{"formula": "a-InGaZnO4 (low density, 4.75 g/cc)", "case": "Ga atom (neighbours O at 1.82, 1.85 and 1.88 Å; H at 1.62 Å; nearest metal Zn at 2.96 Å; 1.62 Å from the defect) at an O vacancy holding two H (charge +2; as one H on metal and a hydroxyl; the missing O was bonded to 2 In, 1 Ga and 1 Zn; nearest metals Zn at 2.0 Å, Ga at 2.1 Å, In at 2.6 Å, In at 2.7 Å and Ga at 3.3 Å)", "xc": "r²SCAN", "remark": "such values missed their lab check; a learned potential made the glass", "⁷¹Ga C_Q [MHz]": 14.8, "EFG tensor asymmetry": 0.59}